Simulation summary

Q: What does HSE06-D3(BJ)//r2SCAN+rVV10 with a CCSD(T) cluster correction give for the etch step (*O)2Si(OH)2 + H2O(g) → (*O)Si(OH)3 + *OH (H2O breaking the Si-O back bond; once the site has reacted with 1 H2O) on α-quartz SiO2 (10-10) slab, vicinal silanol coverage 7.6 nm⁻² (simulation box with 1.31 nm² in-plane area) (remark: r2SCAN+rVV10 missed its lab check on barriers; a higher saddle may lie on the way)?
A: The forward barrier from the adsorbed state is 1.94 eV, the transition state energy ETS referenced to the free reactants is 1.31 eV and the reverse activation energy is 1.22 eV.